At the r2SCAN+rVV10 level, Ag2Se in P4/nmm shows a crystallographic density Dx of 8.36 g cm⁻³, a cohesive energy per atom of 3.12 eV per atom and a Fermi-level density of states of 0.108 per eV per atom. As measured, Ag2Se (P212121) has a density of 8.216 g/cm³ (288 K) and a cohesive energy of 2.91 eV per atom (heats of formation).